Relaxed structures from a DFT study of O on Se's site in Ge4SeS3 (P-1)

They can include metastable forms and reference structures, such as a clean host or a free molecule. Learned potentials proposed many of the starting structures, and made any amorphous part.

A periodic cell (Ge32OS24Se7), relaxed in HSE06:
64
Lattice="2.3529 -11.3034 -0.0003 -11.5463 -0.0593 -0.0006 -3.515 2.8268 -10.6645" pbc="T T T"
Ge -6.843 -7.412 -9.408
Ge -8.02 -1.785 -9.386
Ge -2.263 -1.769 -9.393
Ge -11.425 0.983 -9.397
Ge -12.491 -7.558 -9.27
Ge -10.326 -4.652 -9.344
Ge -4.572 -4.573 -9.345
Ge -5.679 1.08 -9.338
S -9.206 -7.904 -9.122
S -10.401 -2.228 -9.074
S -4.642 -2.141 -9.058
S -13.811 0.592 -9.125
S -8.065 0.639 -9.066
S -3.357 -7.823 -8.973
S -12.682 -5.127 -8.976
S -6.962 -5.007 -9.045
O -11.867 -8.058 -7.459
S -9.856 -5.102 -7.027
S -4.058 -4.954 -6.999
S -10.911 0.597 -7.035
S -5.107 0.736 -7.02
Se -6.353 -7.809 -6.93
Se -7.523 -2.157 -6.907
Se -1.757 -2.108 -6.911
Ge -2.741 1.402 -6.853
Ge -10.025 -7.569 -6.848
Ge -3.875 -7.349 -6.65
Ge -7.463 -4.722 -6.685
Ge -1.679 -4.629 -6.654
Ge -10.775 -1.799 -6.718
Ge -4.984 -1.694 -6.695
Ge -8.547 0.962 -6.714
Ge -9.889 -9.554 -3.95
Ge -4.14 -9.502 -3.967
Ge -7.692 -6.814 -3.955
Ge -11.084 -3.908 -3.966
Ge -5.322 -3.853 -3.966
Ge -8.847 -1.147 -3.972
Ge -3.069 -1.083 -3.957
Ge -1.954 -6.707 -3.894
S -1.774 -9.105 -3.682
Se -10.972 -6.439 -3.747
Se -5.184 -6.385 -3.739
S -8.712 -3.551 -3.66
S -2.953 -3.481 -3.653
Se -12.104 -0.781 -3.736
Se -6.337 -0.728 -3.75
S -7.516 -9.203 -3.64
S -4.596 -9.175 -1.604
S 1.161 -9.167 -1.594
S -8.08 -6.374 -1.599
S -5.795 -3.523 -1.609
S -0.02 -3.514 -1.607
S -9.221 -0.728 -1.61
S -3.475 -0.643 -1.602
S -2.321 -6.296 -1.539
Ge -6.982 -9.616 -1.294
Ge -1.228 -9.534 -1.334
Ge -10.444 -6.824 -1.267
Ge -8.18 -3.947 -1.316
Ge -2.41 -3.87 -1.297
Ge -11.593 -1.156 -1.253
Ge -5.843 -1.103 -1.266
Ge -4.692 -6.763 -1.241

A periodic cell (Ge32OS24Se7, charge -2), relaxed in HSE06 with forces of up to 0.20 eV/Å left:
64
Lattice="2.3529 -11.3034 -0.0003 -11.5463 -0.0593 -0.0006 -3.515 2.8268 -10.6645" pbc="T T T"
Ge -12.333 -7.4 -9.642
Ge -11.383 1.055 -9.493
Ge -6.758 -7.532 -9.397
Ge -10.329 -4.628 -9.392
Ge -8.036 -1.813 -9.35
Ge -2.277 -1.673 -9.432
S -9.089 -7.936 -9.269
S -12.713 -5.011 -9.25
Ge -4.508 -4.705 -9.285
Ge -5.506 0.957 -9.276
S -13.838 0.733 -9.185
S -6.929 -5.101 -9.073
S -4.638 -2.251 -9.074
S -10.434 -2.2 -9.068
S -3.056 -7.938 -8.996
S -7.949 0.603 -9.04
Ge -11.232 -7.577 -7.3
S -10.005 -5.312 -7.134
S -10.905 0.67 -7.095
Se -6.234 -7.822 -6.967
S -3.904 -5.069 -6.981
S -4.984 0.509 -6.966
Se -7.566 -2.317 -6.915
Se -1.887 -1.799 -6.914
Ge -7.595 -4.947 -6.764
Ge -1.456 -4.813 -6.814
Ge -2.527 0.769 -6.78
Ge -3.273 -7.401 -6.66
Ge -5.015 -1.896 -6.705
Ge -10.883 -1.686 -6.731
Ge -8.54 1.04 -6.712
O -1.321 -6.717 -6.602
Ge -9.885 -9.519 -4.072
Ge -4.148 -9.499 -4.028
Ge -7.671 -6.861 -4
Ge -11.106 -3.861 -3.964
Ge -5.306 -3.909 -3.973
Ge -8.855 -1.149 -4.011
Ge -3.069 -1.089 -3.958
Ge -1.948 -6.661 -3.88
S -1.773 -9.08 -3.776
Se -10.96 -6.387 -3.788
Se -6.345 -0.751 -3.766
Se -5.164 -6.437 -3.742
S -8.722 -3.543 -3.674
Se -12.11 -0.747 -3.747
S -7.535 -9.225 -3.61
S -2.946 -3.483 -3.643
S -4.48 -9.224 -1.658
S 1.09 -9.105 -1.731
S -8.094 -6.374 -1.645
S -5.785 -3.549 -1.625
S -0.028 -3.512 -1.597
S -9.248 -0.737 -1.63
S -3.476 -0.622 -1.635
S -2.298 -6.317 -1.495
Ge -1.289 -9.483 -1.422
Ge -10.485 -6.779 -1.32
Ge -8.176 -3.966 -1.332
Ge -2.4 -3.895 -1.282
Ge -5.837 -1.114 -1.287
Ge -6.903 -9.661 -1.203
Ge -4.666 -6.831 -1.243
Ge -11.615 -1.083 -1.227

A periodic cell (Ge32OS24Se7, charge +2), relaxed in HSE06:
64
Lattice="2.3529 -11.3034 -0.0003 -11.5463 -0.0593 -0.0006 -3.515 2.8268 -10.6645" pbc="T T T"
Ge -6.888 -7.357 -9.533
Ge -2.322 -1.744 -9.476
Ge -9.858 -4.693 -9.359
Ge -7.927 -1.867 -9.405
Ge -5.525 0.599 -9.387
Ge -11.349 0.92 -9.419
Ge -4.778 -4.417 -9.29
S -9.17 -7.973 -9.1
Ge -12.148 -7.814 -9.133
S -10.281 -2.368 -9.108
S -7.894 0.538 -9.119
S -13.74 0.57 -9.102
S -7.191 -4.945 -9.013
S -4.751 -1.938 -9.024
S -3.022 -7.135 -8.895
S -1.71 -5.521 -8.881
O -11.679 -8.197 -7.312
Se -6.29 -7.819 -7.073
S -10.783 0.511 -7.09
S -9.983 -5.145 -7.025
Se -1.751 -2.141 -7.011
S -5.096 0.883 -7.039
S -4.349 -4.727 -6.881
Se -7.563 -2.139 -6.873
Ge -8.414 0.941 -6.763
Ge -2.673 1.259 -6.754
Ge -9.859 -7.613 -6.742
Ge -10.725 -1.894 -6.742
Ge -7.585 -4.695 -6.562
Ge -5.056 -1.573 -6.561
Ge -3.954 -7.107 -6.521
Ge -1.948 -4.587 -6.502
Ge -9.861 -9.59 -4.009
Ge -4.152 -9.475 -3.98
Ge -7.742 -6.818 -3.951
Ge -11.088 -3.923 -3.981
Ge -8.847 -1.151 -4.001
Ge -3.062 -1.05 -3.95
Ge -1.959 -6.702 -3.892
Ge -5.381 -3.801 -3.928
Se -10.98 -6.457 -3.783
Se -12.089 -0.811 -3.781
Se -6.333 -0.698 -3.771
S -7.497 -9.209 -3.697
S -1.784 -9.089 -3.717
Se -5.233 -6.344 -3.75
S -8.714 -3.566 -3.684
S -2.987 -3.453 -3.656
S 1.184 -9.197 -1.671
S -4.615 -9.15 -1.619
S -8.11 -6.401 -1.601
S -5.81 -3.51 -1.585
S -0.025 -3.529 -1.622
S -9.201 -0.746 -1.649
S -3.457 -0.624 -1.607
S -2.357 -6.284 -1.532
Ge -7.011 -9.63 -1.361
Ge -1.195 -9.518 -1.391
Ge -10.47 -6.869 -1.322
Ge -4.725 -6.747 -1.295
Ge -8.205 -3.971 -1.337
Ge -2.412 -3.867 -1.347
Ge -11.581 -1.159 -1.31
Ge -5.825 -1.085 -1.285

A periodic cell (Ge32OS24Se7), relaxed in DD-RSH-CAM:
64
Lattice="2.3529 -11.3034 -0.0003 -11.5463 -0.0593 -0.0006 -3.515 2.8268 -10.6645" pbc="T T T"
Ge -6.844 -7.413 -9.418
Ge -10.326 -4.652 -9.351
Ge -4.572 -4.573 -9.352
Ge -8.023 -1.785 -9.395
Ge -2.266 -1.77 -9.401
Ge -11.424 0.981 -9.404
Ge -12.483 -7.566 -9.262
Ge -5.68 1.079 -9.344
S -9.21 -7.903 -9.131
S -10.406 -2.227 -9.078
S -4.646 -2.14 -9.06
S -13.813 0.594 -9.134
S -8.069 0.641 -9.072
S -3.355 -7.822 -8.97
S -12.683 -5.131 -8.978
S -6.965 -5.006 -9.05
O -11.857 -8.069 -7.471
S -9.86 -5.103 -7.027
S -4.06 -4.951 -6.998
S -10.912 0.599 -7.034
S -5.106 0.74 -7.019
Se -6.357 -7.808 -6.931
Ge -10.036 -7.57 -6.853
Se -7.527 -2.155 -6.906
Se -1.762 -2.104 -6.91
Ge -2.74 1.41 -6.86
Ge -7.465 -4.724 -6.682
Ge -1.68 -4.627 -6.651
Ge -10.775 -1.798 -6.713
Ge -4.982 -1.692 -6.689
Ge -8.547 0.96 -6.711
Ge -3.878 -7.347 -6.643
Ge -9.891 -9.551 -3.952
Ge -4.141 -9.501 -3.97
Ge -7.694 -6.815 -3.96
Ge -11.085 -3.907 -3.969
Ge -5.324 -3.852 -3.969
Ge -8.849 -1.147 -3.977
Ge -3.069 -1.083 -3.961
Ge -1.958 -6.705 -3.893
Se -6.333 -0.731 -3.75
S -1.773 -9.104 -3.687
Se -10.969 -6.443 -3.748
Se -5.18 -6.387 -3.74
S -8.712 -3.552 -3.66
S -2.954 -3.482 -3.654
Se -12.099 -0.784 -3.735
S -7.516 -9.204 -3.64
S -4.592 -9.176 -1.599
S 1.164 -9.17 -1.587
S -8.075 -6.374 -1.595
S -5.793 -3.524 -1.605
S -0.019 -3.516 -1.602
S -9.216 -0.729 -1.606
S -3.472 -0.643 -1.598
S -2.317 -6.295 -1.53
Ge -6.982 -9.615 -1.287
Ge -1.229 -9.532 -1.33
Ge -10.441 -6.826 -1.258
Ge -8.181 -3.945 -1.31
Ge -2.412 -3.868 -1.29
Ge -5.84 -1.103 -1.257
Ge -4.689 -6.762 -1.231
Ge -11.589 -1.156 -1.242

A periodic cell (Ge32OS24Se7, charge -2), relaxed in DD-RSH-CAM with forces of up to 0.19 eV/Å left:
64
Lattice="2.3529 -11.3034 -0.0003 -11.5463 -0.0593 -0.0006 -3.515 2.8268 -10.6645" pbc="T T T"
Ge -12.342 -7.403 -9.658
Ge -11.385 1.054 -9.499
Ge -6.763 -7.53 -9.401
Ge -10.325 -4.629 -9.396
Ge -8.039 -1.812 -9.359
Ge -2.279 -1.676 -9.443
S -9.099 -7.934 -9.263
S -12.713 -5.012 -9.255
Ge -4.507 -4.704 -9.29
Ge -5.503 0.956 -9.279
S -13.839 0.731 -9.187
S -6.932 -5.099 -9.076
S -10.44 -2.198 -9.071
S -4.643 -2.249 -9.078
S -3.061 -7.937 -8.999
S -7.951 0.606 -9.046
Ge -11.24 -7.569 -7.297
S -10.007 -5.314 -7.13
S -10.907 0.67 -7.092
Se -6.226 -7.816 -6.965
S -3.899 -5.067 -6.98
S -4.982 0.514 -6.961
Se -7.566 -2.316 -6.916
Se -1.89 -1.811 -6.913
Ge -7.594 -4.95 -6.759
Ge -1.451 -4.823 -6.813
Ge -2.526 0.771 -6.774
Ge -3.255 -7.395 -6.656
Ge -5.011 -1.893 -6.699
Ge -10.883 -1.69 -6.726
Ge -8.539 1.04 -6.71
O -1.323 -6.71 -6.619
Ge -9.889 -9.52 -4.075
Ge -4.149 -9.495 -4.034
Ge -7.674 -6.862 -4.003
Ge -11.108 -3.858 -3.965
Ge -5.308 -3.907 -3.976
Ge -8.855 -1.149 -4.016
Ge -3.067 -1.085 -3.964
Ge -1.949 -6.658 -3.881
S -1.772 -9.077 -3.78
Se -10.956 -6.389 -3.791
Se -6.34 -0.752 -3.766
Se -5.163 -6.439 -3.743
S -8.721 -3.544 -3.676
Se -12.102 -0.751 -3.747
S -7.536 -9.227 -3.606
S -2.946 -3.481 -3.645
S -4.478 -9.228 -1.655
S 1.088 -9.107 -1.725
S -8.092 -6.376 -1.64
S -5.783 -3.551 -1.62
S -0.026 -3.519 -1.589
S -9.245 -0.74 -1.628
S -3.47 -0.62 -1.634
S -2.297 -6.316 -1.494
Ge -1.295 -9.481 -1.418
Ge -10.486 -6.779 -1.313
Ge -8.177 -3.965 -1.326
Ge -2.402 -3.892 -1.277
Ge -5.833 -1.114 -1.278
Ge -6.902 -9.664 -1.199
Ge -4.667 -6.832 -1.235
Ge -11.617 -1.087 -1.219

A periodic cell (Ge32OS24Se7, charge +2), relaxed in DD-RSH-CAM:
64
Lattice="2.3529 -11.3034 -0.0003 -11.5463 -0.0593 -0.0006 -3.515 2.8268 -10.6645" pbc="T T T"
Ge -6.889 -7.357 -9.545
Ge -2.325 -1.745 -9.486
Ge -9.862 -4.693 -9.368
Ge -7.932 -1.865 -9.414
Ge -5.526 0.6 -9.397
Ge -11.348 0.918 -9.424
Ge -4.776 -4.42 -9.293
S -9.174 -7.974 -9.107
Ge -12.141 -7.82 -9.126
S -10.287 -2.367 -9.113
S -7.898 0.541 -9.126
S -13.741 0.572 -9.11
S -7.195 -4.944 -9.019
S -4.754 -1.937 -9.027
S -3.018 -7.136 -8.891
S -1.709 -5.526 -8.88
O -11.668 -8.206 -7.322
Se -6.291 -7.817 -7.075
S -10.783 0.512 -7.087
S -9.987 -5.145 -7.026
Se -1.755 -2.138 -7.012
S -5.096 0.89 -7.041
S -4.35 -4.725 -6.875
Se -7.567 -2.136 -6.873
Ge -8.412 0.94 -6.763
Ge -2.674 1.271 -6.758
Ge -9.871 -7.616 -6.743
Ge -10.725 -1.895 -6.74
Ge -7.588 -4.699 -6.56
Ge -5.056 -1.568 -6.557
Ge -3.951 -7.107 -6.514
Ge -1.946 -4.588 -6.498
Ge -9.861 -9.589 -4.013
Ge -4.154 -9.474 -3.984
Ge -7.746 -6.817 -3.955
Ge -11.088 -3.923 -3.986
Ge -8.847 -1.15 -4.008
Ge -3.063 -1.048 -3.953
Ge -1.962 -6.699 -3.892
Ge -5.383 -3.801 -3.931
Se -10.977 -6.462 -3.785
Se -12.085 -0.815 -3.78
Se -6.328 -0.7 -3.77
S -7.495 -9.209 -3.7
S -1.785 -9.087 -3.722
Se -5.232 -6.348 -3.747
S -8.713 -3.566 -3.685
S -2.988 -3.452 -3.653
S 1.188 -9.2 -1.667
S -4.612 -9.15 -1.614
S -8.109 -6.402 -1.597
S -5.81 -3.512 -1.582
S -0.023 -3.532 -1.617
S -9.195 -0.747 -1.648
S -3.455 -0.622 -1.603
S -2.354 -6.284 -1.522
Ge -7.011 -9.63 -1.356
Ge -1.195 -9.515 -1.387
Ge -10.47 -6.871 -1.313
Ge -4.723 -6.746 -1.282
Ge -8.206 -3.971 -1.33
Ge -2.411 -3.866 -1.339
Ge -11.577 -1.159 -1.301
Ge -5.824 -1.085 -1.274
